compound; space group; case; method; remark; result
intermetallic Ag2Ni5; I4/mmm; -; PBEsol; -; magnetic moment 0.38 μB/atom
intermetallic Ni3In2Sn; P6/mmm; -; SevenNet-0 (machine-learned potential); -; atomic volume 17.5 A^3/atom
Ag2Sn3; P-3m1; -; HSE06; -; lowest zone-center optical phonon frequency (negative if imaginary) 47.10 cm^-1
LiPbSeI; R3m; -; PBEsol; -; static ε_r 25.7
Zn3CdSSe2Te; P1; -; PBEsol; -; "directional harmonic mean hole mass ⟨1/m_h*⟩⁻¹ 0.216 m_0; VRH shear modulus G 24.24 GPa; Hill-averaged Young's modulus 64.07 GPa; highest Γ-point phonon frequency of the simulation cell 291.1 cm^-1; E_mix (ref. Zn4SSe2Te and Cd4SSe2Te, both I-4) 6.067 meV per atom; polycrystalline Poisson's ratio ν (Hill average) 0.322"
intermetallic V3Co4Zn; R-3m; -; r²SCAN; -; "theoretical density 8.007 g/cm^3; average nearest-neighbour interatomic distance 2.435 Å; a-axis lattice constant 4.051 Å; c 19.87 Å; mean first-shell distance at the V site 2.603 Å"
ordered In0.5Al0.5N; Pmc21; (010) in-plane biaxial strain of -0.8%; r²SCAN; -; atomic volume 12.6 A^3/atom
CsKPdCl4 (cesium potassium palladium chloride); Pmmm; -; r2SCAN+rVV10; doubtful: it includes the strain energy of another functional's geometry; E_f -1.65 eV/atom
MnCdZnO3; P-3m1; -; HSE06; not the ground state; max. atomic spin moment m_s 4.457 Bohr magnetons
ordered Ga0.5Al0.5N; Pmmn; [010], [001] shear strain component = +4.5%; DD-RSH-CAM; -; calculated direct band gap 4.045 eV
Cu2ZnZrSe4 (copper zinc zirconium selenide); I-42m; [001], [100] shear strain component = +3%; HSE06; -; calculated direct band gap 1.818 eV
Li9NTe3; Pm-3m; -; PBEsol; -; effective mass of electrons 0.31 m_0
ordered ZnS0.2Se0.6Te0.2; R3m; -; Stillinger-Weber (force field); -; atomic volume 23.5 A^3/atom
Cd2Zn4Se4STe; P1; -; HSE06; -; calculated direct band gap 2.144 eV
dimagnesium carbide; Fm-3m; (110) in-plane biaxial strain of +2.25%; PBEsol; -; lowest zone-center optical phonon frequency (negative if imaginary) 345.3 cm^-1
KAlSeTe; I212121; uniaxially strained by +1.2% along [010]; HSE06; -; atomic volume 33.1 A^3/atom